DFT results

- short-circuited Ni/o-Hf₀.₅Zr₀.₅O₂/Ni heterostructure (polar Pca2_1 phase, all layers (001)-oriented), 6 cation layers thick, ordered alloy, fcc Ni strained to match the film, abrupt interfaces, single domain, polarization relative to cubic fluorite: r²SCAN+rVV10 (remark: not checked against measurements; rough, as the film has no bulk-like middle) polarization along the film normal for the mid-film structure at zero electric field, with respect to cubic fluorite 59.8 μC/cm2, relative change in out-of-plane lattice spacing from bulk to film center at the same in-plane lattice -0.7 %
- zinc-blende AlP [F-43m], Pd on Al's site: r²SCAN with HSE06 band edges (remark: a charge may not be stable) lower end of the stable charge-state range -2 e
- vitreous GeS₂, one CO2 molecule, in the limiting constriction of one cell, whose centre lies 2.52 Å from the nearest atom of the undistorted network, shortest contact 2.88 Å for O···S: r²SCAN on r²SCAN+rVV10 geometries (remark: not checked against measurements; a learned potential made the glass; the barrier is only a lower bound for its path) activation energy for permeation, from the gas phase to the top of the easiest path through the glass 0.69 eV, ETS − E_min for diffusion (TS: highest point of the easiest path through the glass, min: lowest-energy site) 0.81 eV
- aqueous cleavage of the Si-B bond of SiF3-BH3⁻ (a cluster model of boron-doped silicon) by F⁻, 3 additional explicit water molecules, 1 M etchant, associative mechanism: ωB97M-V/C-PCM//B3LYP-D4 (remark: this method missed its lab check; continuum solvation is poor at so high a charge) ΔGRC relative to isolated reactants (T = 25 °C) 46.4 kJ mol⁻¹, relative Gibbs energy of TS1 (Si-O bond forming and H transfer, 25 °C, separated reactants taken as zero) 94.6 kJ mol⁻¹, Gibbs free energy at 25 °C of adduct intermediate Int1 referenced to the infinitely separated reactants 87.3 kJ mol⁻¹, free energy of the hydrogen-transfer transition state TS2 with respect to the isolated reactants at 25 °C 137.4 kJ mol⁻¹, Gibbs energy ΔG of the 2nd intermediate (addition complex) relative to the infinitely separated reactants at 25 °C 21.6 kJ mol⁻¹, Gibbs energy of the third transition state relative to the separated reactants (Si-F forms and Si-B breaks, 25 °C) 70.8 kJ/mol
- wurtzite AlN with Hf on 6.25% of the cation sites and compensating vacancies on 2.08% of the cation sites, (0001) film at 0% biaxial strain, one quasi-random Al44Hf3N48 cell, lowest unconstrained path found for polarization reversal in 48 formula units: DFT (PBEsol) (remark: not checked against measurements) barrier height for polarization switching 78.5 meV per formula unit
- HfO₂ (hafnium oxide) [Pca2₁], Sr_Hf, charge -1, spin 1/2, about C1 symmetry, nucleus: Hf with 7 O at 2.02 to 2.24 Å, 2.08 Å from the atom with the most spin: PBEsol on HSE06 geometries (remark: this charge is never the stable one; the electron may be partly the host's own; the isotropic part lacks core polarization) ¹⁷⁷Hf Fermi contact hyperfine interaction -18.4 MHz, dipolar ¹⁷⁷Hf hyperfine coupling constant T (A∥ = a_iso + 2T) -0.70 MHz
- amorphous Al₂O₃ with 7.2 × 10¹⁴ F atoms/cm², etch step *AlF + *O + HF(g) + HF(g) → *AlF-F + *O-H + HF(g) (HF splitting its H-F bond over AlF and O, with a second HF as the proton's relay), one Al at the site, coordinated before reaction to one F (1.78 Å) and four O (1.80, 1.88, 1.88, 1.88 Å), cell area 1.11 nm²: r²SCAN+rVV10 (remark: one patch of a glass that a learned potential made; one site of one small amorphous model; the surface is metastable, as it has a lower form) Al–F distance of the newly created bond at the product geometry 1.66 angstrom, O–H distance of the newly created bond at the product geometry 0.97 angstrom
- HCOO adsorbed on Ru(0001) precovered with 1.3 cod per nm², 1.59 nm² cell, cod: 1,5-cyclooctadiene: optB88-vdW//rev-vdW-DF2 (remark: the same calculation in rev-vdW-DF2 missed its lab check on clean surfaces; the clean surface's cell may differ in width) ΔE_ads relative to the clean surface (positive = weaker adsorption) 0.02 eV
- amorphous In-Ga-O with In:Ga = 3:1, O atom (bonded to 2 In and 2 Ga; 2.83 Å from the defect) at interstitial H (charge -1; as H on metal; nearest metals Ga at 1.7 Å, In at 2.3 Å, Ga at 2.9 Å, Ga at 3.2 Å and In at 3.3 Å): r2SCAN meta-GGA (remark: not checked against measurements; a learned potential made the glass; usually not the lowest form at this charge; without the cell's charged background, about 0.2 eV higher per unit of positive charge; with the core hole its sign may differ) O 1s binding energy shift without final-state effects, relative to the O average in the defect-free film 0.62 eV, initial-state contribution to the O 1s binding energy shift, referenced to the same atom with no defect present 0.14 eV
- amorphous In-Ga-O with In:Ga = 2:1, In atom (bonded to 5 O; to 6 O without the defect; 3.84 Å from the defect) at interstitial H (charge -1; as a hydroxyl; nearest metals In at 2.4 Å, In at 2.5 Å, In at 2.5 Å, In at 2.9 Å and Ga at 3.2 Å): r2SCAN meta-GGA (remark: not checked against measurements; a learned potential made the glass; it may ionize in a larger cell; metals trap two of the electrons, and in HSE06 such forms are almost never as stable as charge +1; includes a lasting rearrangement of the glass; without the cell's charged background, about 0.2 eV higher per unit of positive charge; with the core hole its sign may differ) In 1s binding energy shift without final-state effects, relative to the In average in the defect-free film 0.25 eV, initial-state contribution to the In 1s binding energy shift, referenced to the same atom with no defect present 0.18 eV
- MoCo2B4 [Immm]: r²SCAN + SOC (remark: not checked against measurements) ballistic-limit conductance per cross-sectional area, current crossing the (001) plane 0.390 ×10¹⁵ S/m², ballistic-limit conductance per cross-sectional area, current crossing the (100) plane 0.511 ×10¹⁵ S/m², ballistic-limit conductance per cross-sectional area, current crossing the (010) plane 0.597 ×10¹⁵ S/m², ballistic-limit conductance per cross-sectional area, current crossing the (110) plane 0.575 ×10¹⁵ S/m², ballistic-limit conductance per cross-sectional area, current crossing the (101) plane 0.508 ×10¹⁵ S/m², ballistic-limit conductance per cross-sectional area, current crossing the (011) plane 0.587 ×10¹⁵ S/m²
- the reaction CH3* → CH2* + H* on Al/Sc-terminated Al3Sc(111) precovered with 8.6 CH3 per nm², 1.16 nm² cell: RPBE//rev-vdW-DF2 barrier height from the adsorbed reactant to the transition state 1.17 eV, transition-state energy relative to the separately adsorbed products 1.40 eV, ETS(covered) − ETS(clean), both relative to the gas phase 1.12 eV
- the reaction Mo(PhMe)2* → Mo(cyclo[C(CH2)CHCHCHCHCH])(PhMe)* + H* on Mo(110) precovered with 9.1 O per nm², 1.75 nm² cell: harmonic transition-state theory on rev-vdW-DF2 (remark: this method missed its lab check on clean surfaces' barriers; includes a transfer of charge that depends on the cell, and is probably overstated; the barrier may be too high, as the path starts above the reactants' lowest state; the layer rearranges into a higher form than its reference, and a lower one may exist) log₁₀ of the forward rate constant kf (s⁻¹) at 200 °C 2.6, log₁₀ of the forward rate constant kf (s⁻¹) at 300 °C 4.4, log₁₀ of the forward rate constant kf (s⁻¹) at 400 °C 5.6
- bilayer of H-MoSeTe (Te-Mo-Se from the bottom) on H-MoSeTe (Se-Mo-Te from the bottom) in AbA AbA stacking, stacking written from the bottom layer up, anion sites capitalized: optB86b-vdW (remark: not checked against measurements; sensitive to the choice of valence shells) stacking energy relative to AbA BcB 74.73 meV per unit cell, vertical distance between the nearest atomic planes of adjacent layers 4.182 angstrom
- Ni₂Al₃ [P3̄m1], Re_Al, most stable of the symmetry-inequivalent sites, chemical-potential limits from the pure elements or the onset of spontaneous vacancies, other compounds neglected: optB86b-vdW on r²SCAN geometries (remark: not checked against measurements) heat of solution of bulk rhenium at the Ni-rich limit 1.56 eV, heat of solution of bulk rhenium at the Al-rich limit 2.58 eV
- CH₂ adsorbed on Rh(211) with a precoverage of 7.5 CH₃ nm⁻², supercell area of 1.07 nm²: rev-vdW-DF2 (remark: an adsorbed state may be short-lived) shortest C–Rh bond length between adsorbate and surface 2.01 angstrom, d_C–H of the adsorbed species 1.10 angstrom
- beta-gallium oxide [C2/m], Ti_Ga-V_O associate, Ga site with 6 O neighbours at a mean 2.00 Å and O site with 4 Ga neighbours at a mean 2.01 Å, magnetic moment 0 μ_B at q = +3 and 1 μ_B at q = +2: r2SCAN meta-GGA (remark: one charge is never the lowest (negative U); the pair isn't bound at some charges; the host also self-traps holes; such barriers missed their lab check, and real ones can be far lower) classical activation energy for hole capture at charge +2, from the CC diagram 0.52 eV
- Cl-decorated V_N near the interface between Al₂O₃ and Al₀.₂₅Ga₀.₇₅N(0001), Ga-face Al₀.₂₅Ga₀.₇₅N(0001)/Al₂O₃, interface no. 1, 1.5 Å on the Al₀.₂₅Ga₀.₇₅N side: r2SCAN meta-GGA (remark: one site in one model; a metastable level in HSE06; the same calculation in HSE06 missed its lab check) (+2/+1) charge transition level above the VBM of Al₀.₂₅Ga₀.₇₅N 2.81 eV, (+1/0) charge transition level above the VBM of Al₀.₂₅Ga₀.₇₅N 2.72 eV
- H₃O⁺-assisted cleavage of the Hf–N bond in HfF₃-NH₂ (a model cluster for the oxidized hafnium nitride surface) by HF in water, 1 M pre-complexed etchant, +3 explicit H2O, new metal-ligand bond forms first: ωB97M-V/SMD//B3LYP-D4 (remark: this method missed its lab check; includes the metal's uptake of water; the metal may hold too few waters) ΔGRC relative to isolated reactants (T = 25 °C) -179.6 kJ mol⁻¹, relative Gibbs energy of TS1 (Hf-F bond forming and H transfer, 25 °C, separated reactants taken as zero) -162.2 kJ mol⁻¹, Gibbs free energy change from the separated reactants to the bond-intact intermediate bearing a new non-water ligand on the metal center at 25 °C -195.2 kJ mol⁻¹, Gibbs free energy of TS2 (Hf–N bond cleavage with 2 H transfers) relative to the separated reactants at 25 °C -148.2 kJ mol⁻¹, Gibbs free energy of the product complex relative to the separated reactants at 25 °C -244.4 kJ mol⁻¹
- Ga vacancy near the SiO₂/GaN(11̄00) interface, in GaN, 6.2 Å from interface 2, bonded to 4 N atoms: HSE06 hybrid DFT (remark: one site in one model; this method missed its lab check) effective U for charge state -1 0.54 eV, effective U for charge state -2 0.47 eV
- amorphous oxide with a metal composition of In:Ga:Zn = 2:1:3, O atom (bonded to 3 In at 2.04 to 2.18 Å), pristine, quenched model 3: r²SCAN with semicore states (remark: such values missed their lab check; a learned potential made the glass) C_Q (e²qQ/h) of ¹⁷O 5.09 MHz
- bare SnO₂ rutile (110), etch step *OH + *OH → *O + H2O(g) (H2O forming from OH and a neighbouring OH; once the site has reacted with 2 HCl), cell area 1.29 nm²: RPBE//r²SCAN+rVV10 (remark: not checked against measurements; a better way to the gas may need less; sensitive to the slab's thickness) desorption energy of the gas-phase product 1.15 eV
- amorphous oxide with a metal composition of In:Ga:Zn = 5:1:3, In atom (bonded to 6 O; 3.48 Å from the defect) at an O vacancy holding one H (charge +1; as H on metal; the missing O was bonded to 1 In, 1 Ga and 1 Zn; nearest metals Ga at 1.7 Å, Zn at 1.8 Å, In at 2.3 Å, Zn at 3.4 Å and In at 3.5 Å): LAK on r²SCAN geometries (remark: such values missed their lab check, which had only other elements; a learned potential made the glass) ¹¹⁵In NMR quadrupolar coupling parameter C_Q 111 MHz
- pristine Al(111), C atom (in C8H13Pt; bonded to 3 H and C) of the adsorbed product of the step Pt(MeCp)Me3 → Pt(MeCp)Me2* + Me*, 0.91 nm⁻² coverage: r²SCAN ΔSCF on r²SCAN+rVV10 geometries (remark: not checked against measurements; the product may have lower forms) initial-state part of the C 1s shift (relative to C bonded to 3 H and C in gaseous Pt(MeCp)Me3, after adding the adsorbate-free surface's work function) 0.21 eV
- rutile titanium dioxide, F_O-F_O associate, charge +1, spin 1/2, about C1 symmetry, nucleus: O with 3 Ti at 1.86 to 2.04 Å, 2.04 Å from the atom with the most spin: DD-PBE0 on HSE06 geometries (remark: this charge is never the stable one) ¹⁷O isotropic hyperfine coupling constant 4.88 MHz, axial component of the ¹⁷O hyperfine tensor, (A∥ − A_iso)/2 -2.22 MHz, spin density integrated over the atom's Voronoi cell 0.013 electrons
- InGaZnO₄ (amorphous, 6.9 surface OH per nm²), C atom (bonded to 3 H and N; one of 6 alike) of intact adsorbed In(NMe2)3, 0.86 nm⁻² coverage: HSE06 ΔSCF on r²SCAN+rVV10 geometries (remark: its lab check passed, but had no case like this; one small patch, and a learned potential made the glass; the surface is metastable, as it has a lower form) BE(C 1s) relative to E_vac of the surface prior to adsorption (single-line experimental calibration) 290.74 eV
- zincblende gallium arsenide [F4̄3m], Cl_As, total spin moment of 0 μB in the +2 charge state and 1 μB in the +1 charge state: HSE06 + one-dimensional multiphonon theory (remark: one charge is never the lowest (negative U); near or past the s-wave limit, so it only shows fast capture; such values missed their lab check badly, and real capture can be far faster) direct multiphonon electron capture cross-section at 300 K, charge state +2 2.5e-12 cm², direct multiphonon electron capture cross-section at 150 K, charge state +2 3.4e-12 cm², direct multiphonon electron capture cross-section at 450 K, charge state +2 1.9e-12 cm², electron capture coefficient Cn at 300 K by direct multiphonon capture, initial charge state +2 0.00012 cm³/s, Ea of the electron capture cross section around 300 K, defect initially in charge state +2 -0.01 eV
- H-decorated P_C near the interface of SiO₂ on 4H-SiC(112̄0), site 2.1 Å into 4H-SiC from slab interface 1: HSE06 hybrid DFT (remark: one site in one model) total spin magnetization in charge state 0 0.00 μ_B
- wurtzite ZnS with Cd on 50% of the cation sites, stress-free, one quasi-random Zn24Cd24S48 cell, single domain: DFT (PBEsol) (remark: not checked against measurements) d33,f (clamped film, along c) 2.72 pm/V
- Ir (iridium) [Fm3̄m], (111) cleavage through a layer of substitutional Ni on Ir sites, Ni areal density 3.91 nm⁻², i.e. 1 per 4 in-plane primitive cells, uncharged cell, interlayer spacing 2.22 Å at the cut: r2SCAN meta-GGA (remark: not checked against measurements; r2SCAN probably overstates the clean faces' magnetism) W_sep(with Ni) − W_sep(pure) per Ni atom for rigid cleavage 0.05 eV, σ_max of the rigid traction–separation curve 41.5 GPa, relative change in peak traction with respect to the pure crystal -2.3 %
- monoclinic ZrO2 [P21/c], Ge on Zr's site next to Si on Zr's site, in its lowest form at each charge: DD-r²SCAN (remark: not checked against measurements) lowest principal elastic dipole moment at charge -2 and EF = Ev (positive sign: defect expands the lattice) 6.5 eV, P2 (principal elastic dipole components ordered P1 ≤ P2 ≤ P3, positive = expansive), q = -2, EF = E_VBM 19.9 eV, largest principal value of the elastic dipole tensor in charge state -2 with the Fermi level at the VBM (positive for lattice expansion) 24.9 eV
- gas-phase ligand exchange MoO2(acac)2 + SiH3N(CH3)2 → MoO2(N(CH3)2)(acac) + SiH3OC(CH3)(CHC(CH3)(O)), acac: acetylacetonate: PBE0-D3(BJ)//ωB97X-D3(BJ) (remark: not checked against measurements) molar reaction enthalpy ΔrH at T = 298 K 46.4 kJ mol⁻¹